First-principles data

hexagonal LiN3·H2O [P6_3/mcm] | r²SCAN | quadrupole coupling size (H): 0.254 MHz | highest NQR line (H): 0.199 MHz
double perovskite Sr2CoTeO6 | r2SCAN+U | distance to the next valence band of its spin: 0.04 eV
BaSr2MnCl8 [P2/m] | r2SCAN+U+rVV10 | electrons per atom (filled shells, Ba 5p): 6.0 | band centre from the valence band top (filled shells, Ba 5p): -11.10 eV | electrons per atom (filled shells, Mn 3d): 5.2 | band centre from the valence band top (filled shells, Mn 3d): -2.51 eV | electrons per atom (filled shells, Cl 3p): 5.8 | band centre from the valence band top (filled shells, Cl 3p): -1.78 eV
SrAgMnTe3 [P21/m] | r2SCAN+rVV10 | mean Bader basin volume (Ag): 20.4 Å³ | mean Bader basin volume (Sr): 20.0 Å³ | mean Bader basin volume (Mn): 13.5 Å³ | mean Bader basin volume (Te): 37.5 Å³
monoclinic Ac(NO3)2Br [C2/c] | r²SCAN | electrons per atom (filled shells, Br 4p): 5.4 | band centre from the valence band top (filled shells, Br 4p): -0.43 eV | electrons per atom (filled shells, O 2p): 4.4 | band centre from the valence band top (filled shells, O 2p): -3.73 eV
tetragonal ZrRu5Al4 [P4/mmm] | r²SCAN | wavelength (dip in reflectance): 650 nm | reflectance (dip in reflectance): 37 %
tetragonal Y4Ir3Au [P4/mmm] | r²SCAN | interband ε2 (0.5 eV): 70 | interband ε2 (0.75 eV): 45 | interband ε2 (1 eV): 29 | interband ε2 (1.25 eV): 20 | interband ε2 (1.5 eV): 14 | interband ε2 (2 eV): 8.9
hexagonal YZn5 [P6/mmm] | r²SCAN | mean Bader basin volume (Y): 16.6 Å³ | mean Bader basin volume (Zn): 16.5 Å³
monoclinic Fr2Pu3S6 [C2/m] | r2SCAN+rVV10 | net spin moment (with spin-orbit coupling): 13.55 μB per formula unit
tetragonal Lu2MoO6 [I-42m] | r²SCAN | gap slope with pressure: -15.9 meV/GPa | theoretical gap slope with log volume: 2.29 eV | theoretical least direct gap slope with log volume: 1.21 eV | hydrostatic bulk modulus: 144 GPa
Hg2SiTe4 [I-4] | r2SCAN+rVV10 shifted to the HSE06 gap | theoretical onset above band gap: 0.12 eV | onset of direct absorption at 10 per μm: 2.13 eV | direct absorption at 589 nm: 9.2 per μm | efficiency of an ideal solar cell 0.5 μm thick by direct absorption: 29.1 %
trigonal Rb2LiFeH6 [P-3m1] | r²SCAN | electron mass (in the ab plane): 5.2 m_e | electron mass (along c): 7.5 m_e
Fe5Rh4Pt [P4/mmm] | r²SCAN | shear modulus: 57.2 GPa | Young's modulus: 157 GPa | Poisson ratio: 0.38 | density: 10.9 g/cm³ | hydrostatic bulk modulus: 211 GPa | universal anisotropy index: 4.5
monoclinic InPS4 [C2/m] | r2SCAN+rVV10 | electron effective mass: 0.64 m_e
SrZnOTe [Cmc21] | r²SCAN | formation energy: -1.79 eV/atom
monoclinic ScAg2Au8 [C2/m] | r²SCAN | states at Fermi level with spin-orbit coupling: 0.29 per eV per atom
monoclinic HfTi3N2 [C2/m] | r²SCAN | states at Fermi level with spin-orbit coupling: 0.66 per eV per atom | cohesive energy with spin-orbit coupling: 6.25 eV/atom
orthorhombic Ca5Sn2As6 [Pbam] | r2SCAN+rVV10 | electrons per atom (filled shells, Sn 5s): 1.3 | band centre from the valence band top (filled shells, Sn 5s): -8.51 eV | electrons per atom (filled shells, Sn 5p): 2.5 | electrons per atom (filled shells, As 4s): 1.7 | band centre from the valence band top (filled shells, As 4s): -10.40 eV | electrons per atom (filled shells, As 4p): 4.4
tetragonal Sr4SiP4 [P4_2/nmc] | HSE06 | theoretical band gap: 1.23 eV
triclinic C20H13ClO3 [P-1] | r2SCAN+rVV10 | mean Bader basin volume (C): 10.4 Å³ | mean Bader basin volume (H): 6.4 Å³ | mean Bader basin volume (O): 15.8 Å³ | mean Bader basin volume (Cl): 29.5 Å³
monoclinic V6CS2 [C2/m] | r²SCAN | nearest neighbours (V–C): 2.01 Å | nearest neighbours (V–S): 2.34 Å
Rb2AgVBr6 [C2/m] | r2SCAN+U+rVV10 | electron effective mass: 7.80 m_e
monoclinic La2Cl3 (lanthanum sesquichloride) [C2/m] | r2SCAN+rVV10 | mean Bader charge (La): 1.16 e | mean Bader charge (Cl): -0.77 e
monoclinic La2PdSn3 [Cm] | r²SCAN | states at the Fermi level per eV per atom of its element (La 5d): 0.77 | states at the Fermi level per eV per atom of its element (La 4f): 0.086 | states at the Fermi level per eV per atom of its element (Pd 4d): 0.18 | states at the Fermi level per eV per atom of its element (Sn 5s): 0.037 | states at the Fermi level per eV per atom of its element (Sn 5p): 0.33